DFT results

| Formula | Space group | Case | Method | Remark | Result |
|---|---|---|---|---|---|
| rhombohedral Rb₂AuCl | R-3m, No. 166 | (10-10) face, 5.4 Å thin film | HSE06 | - | calculated lowest direct bandgap 3.347 eV |
| calcium metagermanate wollastonite | P-1, No. 2 | bismuth-for-germanium substitution (BiGe) (site 2 of 3), site fraction 1/6 | LDA | doubtful: it includes the strain energy of another functional's geometry | substitution energy 3.67 eV |
| rhombohedral CoPd | R-3m, No. 166 | (10-11) face, 9.1 Å thin film | r2SCAN | - | magnetic moment per atom 1.13 Bohr magnetons per atom |
| tetragonal Ca₅Ag₄Zn | P4/mmm, No. 123 | (101) face, 7.2 Å thin film | r2SCAN | - | surface energy σ 0.77 J/m2 |